Q: What does DFT-r2SCAN give for Nb3N2 (Immm)?
A: The magnetization M is 0.0 Bohr magnetons per atom.

Task: estimate the DFT-r2SCAN result for Gd15AcBi16O48 (R3) (remark: the magnetic order is undecided).
Answer: magnetization M 0.1 Bohr magnetons per atom

Q: What does r²SCAN0 give for Sr24Hf5ZrO36 (P-3)?
A: The magnetization M is 0.0 Bohr magnetons per atom.

Task: estimate the r²SCAN+rVV10 result for hexagonal molybdenum ditelluride.
Answer: magnetization M 0.0 Bohr magnetons per atom

Task: estimate the DFT-r2SCAN result for Sc2Rh3Au3 (Pmmm).
Answer: magnetization M 0.0 Bohr magnetons per atom

Task: estimate the DFT-r2SCAN result for Ca26MgF54 (Fm-3m).
Answer: magnetization M 0.0 Bohr magnetons per atom

Q: What does DFT-r2SCAN give for Y3Al4 (Immm) (remark: the magnetic order is undecided)?
A: The magnetization M is 0.1 Bohr magnetons per atom.

Task: estimate the r²SCAN+D4 result for ZrNCl (R-3m).
Answer: magnetization M 0.0 Bohr magnetons per atom

Q: What does r²SCAN+rVV10 give for Au(SO3)Br (P-1)?
A: The magnetization M is 0.0 Bohr magnetons per atom.

Task: estimate the DFT-r2SCAN result for EuNiSi3 (I4mm).
Answer: magnetization M 1.3 Bohr magnetons per atom

Task: estimate the DFT-r2SCAN result for IrCuGe24Si32P6 (P1).
Answer: magnetization M 0.0 Bohr magnetons per atom

Task: estimate the r²SCANh result for TiSn7O8(SO4)8 (P-1).
Answer: magnetization M 0.0 Bohr magnetons per atom

Q: What does r²SCAN+rVV10 give for C4S6 (P2_1/c)?
A: The magnetization M is 0.0 Bohr magnetons per atom.

Q: What does DFT-r2SCAN give for Y2Co5B4 (Fmmm)?
A: The magnetization M is 0.0 Bohr magnetons per atom.

Q: What does r²SCAN+rVV10 give for La4AuCl3 (R-3m)?
A: The magnetization M is 0.0 Bohr magnetons per atom.

Task: estimate the r²SCAN+rVV10 result for tin(II) oxide carbodiimide (Pccn).
Answer: magnetization M 0.0 Bohr magnetons per atom

Task: estimate the HSE06+D3 result for TlInSe2 (I4/mcm).
Answer: magnetization M 0.0 Bohr magnetons per atom

Q: What does DFT-r2SCAN give for TmFe4Ge2 (P4_2/mnm) (remark: 4f moments left out)?
A: The magnetization M is 1.4 Bohr magnetons per atom.

Q: What does DFT-r2SCAN give for Sc3SbSe2 (Immm)?
A: The magnetization M is 0.0 Bohr magnetons per atom.

Task: estimate the DFT-r2SCAN result for CeNiB4 (I4/mmm).
Answer: magnetization M 0.0 Bohr magnetons per atom

Q: What does DFT-r2SCAN give for Y2InN (P63/mmc)?
A: The magnetization M is 0.0 Bohr magnetons per atom.

Q: What does HSE06+D3 give for RbBiO2 (C2/c)?
A: The magnetization M is 0.0 Bohr magnetons per atom.

Q: What does DFT-r2SCAN give for LiAu2Si (Pnma)?
A: The magnetization M is 0.0 Bohr magnetons per atom.

Q: What does rev-vdW-DF2 give for InSiS3 (P-31m)?
A: The magnetization M is 0.0 Bohr magnetons per atom.